gaseous Ir(NH2)3⁻ (doublet, anion of: triamidoiridium) was studied in ωB97X-D3(BJ), where its min. Ir-N distance (centre to ligand) equals 1.945 Å, its maximum Ir–N distance (central atom to ligand) equals 1.965 Å, its smallest angle between two Ir–N bonds at the same Ir atom equals 95 degrees and its maximum N-Ir-N angle equals 133 degrees.
Within PBE0-D3(BJ), gaseous Ir(iPr-amd)(CO)2 (iPr-amd: N,N'-diisopropylacetamidinato) is found to have a shortest Ir-N distance, centre to ligand of 2.070 Å, a longest Ir-N bond length, centre to ligand of 2.076 Å, an Ir-C bond length (central atom to ligand) of 1.840 Å, an intrinsic atomic orbital partial charge on the central iridium of 0.49 e and a net Bader charge on the Ir center of 0.75 e.
Within ωB97X-D3(BJ), gaseous Ir(Me-amd)(C2H4) (name: (N,N'-dimethylacetamidinato)(ethylene)iridium) is found to have a min. Ir-N distance (centre to ligand) of 1.983 Å, a maximum Ir–N distance (central atom to ligand) of 2.101 Å, a min. Ir-C distance (centre to ligand) of 2.068 Å, a maximum Ir–C distance (central atom to ligand) of 2.076 Å, a smallest C2H4-Ir-N angle of 108 degrees and a largest C2H4-Ir-N angle of 172 degrees.